First-principles data

The (110) face of Rb2SiF6 [Fm-3m, No. 225] (5.9 Å thick film) was studied in DFT (r2SCAN), where its nearest-neighbor distance averaged over all atoms equals 1.956 angstrom, its distance between the top and bottom atomic planes of the slab equals 5.083 angstrom and its minimum atomic pair distance r_min equals 1.681 angstrom. CoPt2Ni [I4/mmm, No. 139] was studied in DFT (PBEsol), where its speed of sound (longitudinal, polycrystalline) equals 5.010 km/s, its polycrystalline shear wave velocity equals 2.683 km/s and its Debye characteristic temperature from elastic data equals 380.3 K. CrMn2Ni [Fm-3m] was studied in DFT (r2SCAN) (remark: doubtful: the run may have ended in a false, metastable or unconverged electronic or spin state), where its ΔE_f equals 0.22 eV atom⁻¹. The neutral F vacancy in LiRaFeF6 [P312, No. 149] (27-atom supercell) was studied in DFT (PBEsol), where its calculated largest spacing between adjacent energy levels near the Fermi level equals 1.415 eV and its calculated HOMO-LUMO energy gap ΔE_HL equals 0.000 eV. The (0001) face of CsMo3S3 [P6_3/m, No. 176] (8.8 Å thick film) was studied in hybrid DFT (HSE06), where its calculated minimum direct energy gap equals 0.223 eV. Within MACE-MPA-0 (machine-learned potential), As replacing Si in NpCo2Si2 [I4/mmm, No. 139] (substitution level 1/10) (remark: not the ground state) is found to have a substitution energy E_sub of -0.10 eV. Within GFN1-xTB (tight binding), SiC [P4_2/mnm, No. 136] is found to have a Debye characteristic temperature from elastic data of 902.4 K. Measurements on SiC (phase not stated) find a Debye temperature of 1200 K (298 K). The (11-20) face of TaNbCN [P3m1, No. 156] (4.5 Å thick film) was studied in DFT (r2SCAN), where its calculated band gap equals 0.00 eV.